DFT results

We ran r2SCAN molecular dynamics on the recoil ejection of Cl from the surface of Si(110):H (1 H per top Si) + 4.8 HCl/nm² (kick along the outward normal to the Cl atom, which has 1 Cl-Si bond to the surface and is outermost, 1.25 nm² cell at 0 K, one trajectory after a recoil of 4.766 eV, the departing fragment being the kicked atoms with any ligands that hung on them, less any that have broken away) and found that its greatest force pulling the departing fragment back is 2.81 eV/Å and its rise of the departing fragment at the greatest force is 2.00 Å.